Computed values

When Sn3Zn2Ba (space group P6/mmm) is calculated with PBEsol, the lowest optical phonon at the zone centre (negative if imaginary) is 34.31 cm⁻¹. We ran PBEsol on CsLaS2 (space group R-3m) and found that its lowest optical phonon at the zone centre (negative if imaginary) is 55.27 cm⁻¹. We ran r2SCAN on AlCo3Mn2 (space group Cmmm) (+1.5% (100) biaxial strain) and found that its lowest optical phonon at the zone centre (negative if imaginary) is 152.8 cm⁻¹. When velikite (SnHgCu2S4) (uniaxially strained by -1.6% along [100]) is calculated with PBEsol, the lowest optical phonon at the zone centre (negative if imaginary) is 44.31 cm⁻¹.